First-principles data

formula & functional & remark & ruthenium-carbon distance in the activated complex (bond being broken) [Å] & modulus of the imaginary harmonic frequency of the transition structure on a rigid slab [cm^-1] & transition-state net Bader charge of the adsorbate [e] & ZPE correction to Ea,fwd [eV] \\
\hline
dissociation of adsorbed Ru(cyclo[CH2CHCHCHCHCH])(CO)3 into Ru(CO)3* and cyclo[CH2CHCHCHCHCH]* on Ru(10-11) & rev-vdW-DF2 & the barrier may be too low, as DFT didn't follow the whole path & 2.64 & 47 & -0.95 & -0.02 \\